Simulation summary

Formula; Symmetry; System; Theory; Remark; Result
O3-sodium titanium disulfide; R-3m; neutral sodium self-interstitial, 28-site supercell; r2SCAN; -; density of states N(E) averaged over approximately E_F ± 0.4 eV 0.549 states/eV per atom
SrZrCu10; Pmmm; neutral copper vacancy defect (site 4 of 5), 24-site supercell; PBEsol; -; density of states N(E) averaged over approximately E_F ± 0.4 eV 0.563 states/eV per atom
Mo3Al8; C2/m; lithium substitutional on aluminum (site 4 of 4), 1/24 substitution; r2SCAN; -; density of states N(E) averaged over approximately E_F ± 0.4 eV 0.281 states/eV per atom
Sc2Ga2Al; P4/mbm; neutral aluminum vacancy defect, 30-site supercell; r2SCAN+SOC; -; density of states N(E) averaged over approximately E_F ± 0.4 eV 0.478 states/eV per atom
V8Ga2C3N3; P-3m1; tantalum substitutional on vanadium (next to 3 N), x_Ta = 4.17%; SG4; -; density of states N(E) averaged over approximately E_F ± 0.4 eV 0.618 states/eV per atom
L12 titanium trialuminide; Pm-3m; lead substitutional on titanium, x_Pb = 6.25%; PBEsol; -; density of states N(E) averaged over approximately E_F ± 0.4 eV 0.556 states/eV per atom
CdHgS2; P4/mmm; -; r2SCAN; -; "density of states N(E) averaged over approximately E_F ± 0.4 eV 0.214 states/eV per atom; energy of mixing ΔE_mix (reference states: CdS and HgS, both in space group Fm-3m) 6.709 meV per atom"
HfTiNb6; Cmmm; Ta substituting for Nb (next to 2 Hf, 10 Nb and 2 Ti), 1 in 24; HSE06; -; density of states N(E) averaged over approximately E_F ± 0.4 eV 1.226 states/eV per atom
PtAu2; I4/mmm; Ni substituting for Pt, 1 in 9; mTASK; -; density of states N(E) averaged over approximately E_F ± 0.4 eV 0.487 states/eV per atom
barium disilicide (BaSi2); R-3m; strontium substitutional on barium, 1/8 substitution; PBEsol+D3(BJ); -; density of states N(E) averaged over approximately E_F ± 0.4 eV 0.331 states/eV per atom
Ba2GaAl4Si3; P-4m2; neutral Ga-on-Si antisite (4-fold site), 40-atom cell; PBEsol; doubtful; density of states N(E) averaged over approximately E_F ± 0.4 eV 0.337 states/eV per atom
YPd7; Fm-3m; neutral hydrogen in an interstitial position, 32-site supercell; r2SCAN+SOC; doubtful; density of states N(E) averaged over approximately E_F ± 0.4 eV 0.956 states/eV per atom